{"compound": "AsP5", "space_group": "Cm", "system": "sheet, 2 layers", "method": "LDA", "remark": "doubtful", "electron affinity χ [eV]": 4.59}
{"compound": "Ag1 Ga1 P2 S6", "space_group": "C2, monoclinic", "system": "two-dimensional crystal, number of layers: 1", "method": "rVV10", "electron affinity χ [eV]": 4.84}
{"compound": "Sb2S3", "system": "sheet", "method": "sX-LDA", "electron affinity χ [eV]": 4.21}
{"compound": "As3 Ga4 In2 Sb3", "space_group": "P31m, trigonal", "system": "(10-10) face, thickness t = 12.7 Å", "method": "r2SCAN", "electron affinity χ [eV]": 3.95}
{"compound": "Al2 As3 Ga1", "space_group": "Cmc21, orthorhombic", "system": "(110) face, thickness t = 12.0 Å", "method": "PBEsol+D3(BJ)", "electron affinity χ [eV]": 3.75}
{"compound": "Cd1 Hg2 S1 Te2", "space_group": "Cmc21, orthorhombic", "system": "(010) face, thickness t = 7.7 Å", "method": "PBEsol", "electron affinity χ [eV]": 4.29}
{"compound": "N2 S2 Sr5", "space_group": "C2/m, monoclinic", "system": "(110) face, thickness t = 13.4 Å", "method": "r2SCAN+D3(BJ)+SOC", "electron affinity χ [eV]": 2.17}
{"compound": "cesium hexafluoroaurate (CsAuF6)", "space_group": "R-3m, rhombohedral", "system": "(11-20) face, thickness t = 4.0 Å", "method": "TM", "electron affinity χ [eV]": 5.74}
{"compound": "MnCoO4", "space_group": "Imma", "system": "(110) surface, 8.0 Å film", "method": "HISS", "remark": "doubtful: this k-mesh is coarse for a metal", "electron affinity χ [eV]": 5.56}
{"compound": "ordered Mg0.5Hg0.5Se", "space_group": "I-42d, tetragonal", "system": "(110) face, thickness t = 10.6 Å", "method": "HSE12", "electron affinity χ [eV]": 3.99}
{"compound": "BiSBr", "space_group": "P21/m", "system": "sheet, 1 layer", "method": "LDA", "electron affinity χ [eV]": 5.51}
{"compound": "ordered HgS0.4Te0.6", "space_group": "I-4m2, tetragonal", "system": "(100) face, thickness t = 8.9 Å", "method": "PBEsol", "remark": "doubtful: the cells may differ in a second way, such as a distortion that only some of them made, so their differences needn't come from the stated change", "electron affinity χ [eV]": 4.62}